Simulation summary

We ran a mean-field microkinetic model on optB88-vdW//rev-vdW-DF2 (worse than guessing on published processes) on thermal Rh ALD on Rh(111) using a CpRh(CO)2/O₂/H₂ pulse sequence (doses: 10 Pa for 2 s then 100 Pa for 10 s then 100 Pa for 10 s, with 5 s purges) (remark: this model missed its lab check; the model has no sink for the precursor's carbon, so any that stays limits growth; no sign that the precursor is stable) and found that its ALD process window, max. temperature (50–400 °C scanned) is 400 °C.
When thermal ALD of Ru on Ru(0001) from Ru(EtCp)2, then N2O (doses: 10 Pa for 2 s then 100 Pa for 10 s, with 5 s purges) is calculated with a mean-field microkinetic model on rev-vdW-DF2 (worse than guessing on published processes) (remark: this model missed its lab check; the model has no sink for the precursor's carbon, so any that stays limits growth; no sign that the precursor is stable; rests on which adsorbates are assumed to crowd each other; the precursor may go on decomposing, so the real window may end far lower; the film may be impure), the ALD process window, max. temperature (50–400 °C scanned) is 400 °C.
We ran a mean-field microkinetic model on RPBE//rev-vdW-DF2 (worse than guessing on published processes) on thermal ALD of Mo on Mo(110) using Mo(C₆H₆)₂ and H₂O₂ (doses: 10 Pa for 2 s then 100 Pa for 10 s, with 5 s purges) (remark: this model missed its lab check; the model has no sink for the precursor's carbon, so any that stays limits growth; no sign that the precursor is stable; saturation is unsure, as dense layers rebuild the surface) and found that its ALD process window, max. temperature (50–400 °C scanned) is 250 °C.
When the IrCp(CO)2/N₂O thermal ALD process for Ir on Ir(111) (doses: 10 Pa for 2 s then 100 Pa for 10 s, with 5 s purges) is calculated with a mean-field microkinetic model on rev-vdW-DF2 (worse than guessing on published processes) (remark: this model missed its lab check; the precursor already loosens a ligand as it lands; the model has no sink for the precursor's carbon, so any that stays limits growth; no sign that the precursor is stable; rests on which adsorbates are assumed to crowd each other; the precursor may go on decomposing, so the real window may end far lower; the film may be impure; near this end, the outcome rests on a by-product's vapour pressure, which is very unsure), the ALD process window, max. temperature (50–400 °C scanned) is 400 °C.
We ran a mean-field microkinetic model on r2SCAN+rVV10//rev-vdW-DF2 (worse than guessing on published processes) on thermal ABC-type ALD of CoSi₂ (A = CoCl₂, B = SiH₄, C = H₂) on Si-terminated CoSi₂(111) (doses: 10 Pa for 2 s then 100 Pa for 10 s then 100 Pa for 10 s, with 5 s purges) (remark: this model missed its lab check; growth from the precursor alone may be false; some by-products' volatility is assumed; saturation is unsure, as dense layers rebuild the surface; a dose's limit may be the assumed depth at some temperatures) and found that its ALD process window, max. temperature (50–400 °C scanned) is 275 °C.
We ran a mean-field microkinetic model on rev-vdW-DF2 (worse than guessing on published processes) on plasma-free, thermal ALD of MnP-type RhSi on its own Si-terminated (011) face (indexed with b < a < c), dosing Rh(CH₂CHCH₂)(CO)₂ before SiH₃Cl (doses: 10 Pa for 2 s then 100 Pa for 10 s, with 5 s purges) (remark: this model missed its lab check; growth from the precursor alone may be false; the model has no sink for the precursor's carbon, so any that stays limits growth; no sign that the precursor is stable; some by-products' volatility is assumed; the precursor may go on decomposing, so the real window may end far lower; the film may be impure; a dose's limit may be the assumed depth at some temperatures) and found that its ALD process window, max. temperature (50–400 °C scanned) is 325 °C.